First-principles data

DFT-r2SCAN run on GeSi₂O₆ (C2, monoclinic) finished: modulus of elasticity in shear = 38 GPa, modulus of elasticity in tension = 88 GPa
DFT-r2SCAN run on ZnSc₄N₃ (P6₃/mmc, hexagonal) finished: modulus of elasticity in shear = 75 GPa, modulus of elasticity in tension = 191 GPa
r2SCAN+U run on GdTiMoO₆ (Pmc2₁, orthorhombic) finished: modulus of elasticity in shear = 85 GPa, modulus of elasticity in tension = 219 GPa
r2SCAN+rVV10 run on ScZr₅CuTe₂ (Amm2, orthorhombic) finished: modulus of elasticity in shear = 61 GPa, modulus of elasticity in tension = 155 GPa
DFT-PBEsol run on Mg2HfIr2Au (P4/mmm) finished: modulus of elasticity in shear = 56 GPa, modulus of elasticity in tension = 148 GPa
DFT-r2SCAN run on PdCu₃Be₄ (I4/mmm, tetragonal) finished: modulus of elasticity in shear = 72 GPa, modulus of elasticity in tension = 189 GPa
DFT-r2SCAN run on Sc4AlN4 (I4/mmm) finished: modulus of elasticity in shear = 150 GPa, modulus of elasticity in tension = 356 GPa
DFT-r2SCAN run on Sr₃Ti₃O₈ (Pmma, orthorhombic) finished: modulus of elasticity in shear = 100 GPa, modulus of elasticity in tension = 249 GPa
r2SCAN+rVV10 run on TbOs4B4 (P42/n) finished: modulus of elasticity in shear = 66 GPa, modulus of elasticity in tension = 184 GPa
DFT-PBEsol run on ThHfN2 (R-3m) finished: modulus of elasticity in shear = 144 GPa, modulus of elasticity in tension = 355 GPa
DFT-r2SCAN run on BaS₈ (P2/c, monoclinic) finished: modulus of elasticity in shear = 5 GPa, modulus of elasticity in tension = 14 GPa
r2SCAN+rVV10 run on VIrGe (F4̄3m, cubic) finished: modulus of elasticity in shear = 74 GPa, modulus of elasticity in tension = 199 GPa
DFT-r2SCAN run on Rh₃Zn₂Al (Cmmm, orthorhombic) finished: modulus of elasticity in shear = 97 GPa, modulus of elasticity in tension = 252 GPa
DFT-r2SCAN run on VFe9Co2Si4 (Cmmm) finished: modulus of elasticity in shear = 86 GPa, modulus of elasticity in tension = 223 GPa
DFT-r2SCAN run on GdCuO2 (R-3m) finished: modulus of elasticity in shear = 33 GPa, modulus of elasticity in tension = 90 GPa
r2SCAN+rVV10 run on RbTlIn₂Se₄ (I422, tetragonal) finished: modulus of elasticity in shear = 17 GPa, modulus of elasticity in tension = 42 GPa